DFT results

PBEsol run on tetragonal CsLiZnS2 [#119] (remark: without LO-TO splitting) finished: highest Γ-point phonon frequency = 416 cm⁻¹
MACE-MPA-0 (machine-learned potential) run on monoclinic LuSbO4 [#13], in the LuBiO4 lattice (remark: doubtful: this method may have relaxed the cell to another structure than the given one; without LO-TO splitting) finished: highest Γ-point phonon frequency = 674 cm⁻¹